DFT results

[GGA-PBEsol] CrAu12In3 (P4/mmm), neutral Au vacancy (site 4 of 5), 32-atom cell: average DOS within approximately ±0.4 eV of the Fermi level = 0.389 states/eV per atom, spin polarization near the Fermi level = 3.04 %, total magnetization of the cell = 8.489 μB, highest spin moment of any atom = 3.765 μB